Crystal & Symmetry & Theory & K$_{0}$ [GPa] \\
\hline
MnZn13 & C2/m & DFT (r2SCAN) & 84 \\